crystal & symmetry & case & method & remark & ΔH$_{f}$ [eV per atom] \\
\hline
Ruddlesden-Popper SnSr$_{2}$O$_{4}$ & #139 & - & BEEF-vdW & - & -2.47 \\
ZrFeCo4 & F-43m & - & HSE & doubtful: it includes the strain energy of another functional's geometry & -0.15 \\
AlB$_{5}$N$_{5}$P & #187 & - & MACE-MPA-0 (machine-learned potential) & doubtful: it includes the strain energy of another functional's geometry & 0.97 \\
InZr$_{4}$MgC$_{2}$ & #187 & - & PET-OMat-S (machine-learned potential) & - & -0.62 \\
AuLiCl$_{2}$ & #166 & - & mBEEF & - & -1.18 \\
NaLiTa2O6 & R3 & R3 order with 50% unlike pairs & r²SCAN & - & -2.75 \\
Bi$_{4}$Lu$_{2}$O$_{9}$ & #12 & - & revTPSS & doubtful: it includes the strain energy of another functional's geometry & -1.96 \\
ScBi2AlGaN5 & Cm & - & PET-OMat-S (machine-learned potential) & - & -0.30 \\
Pd$_{3}$Pt$_{3}$ScY$_{5}$ & #44 & - & r²SCAN & - & -1.11 \\
Ni$_{3}$Fe & #139 & - & r²SCAN & - & -0.10 \\
CSi$_{2}$ & #156 & - & GGA-PBEsol & - & 0.18 \\
Sr3Sc4O9 & R3 & - & r²SCAN & - & -3.57 \\
Fe$_{2}$V$_{3}$Nb$_{3}$ & #12 & - & SCAN+rVV10 & doubtful: it includes the strain energy of another functional's geometry & 0.05 \\
MgCaPH & #186 & - & MS-B86bl & - & -0.81 \\
CoPt5 & P4/mmm & - & RPA@PBEsol & doubtful: it includes the strain energy of another functional's geometry & -0.08 \\
Lu$_{2}$YLa$_{3}$O$_{9}$ & #156 & - & r²SCAN & - & -3.75 \\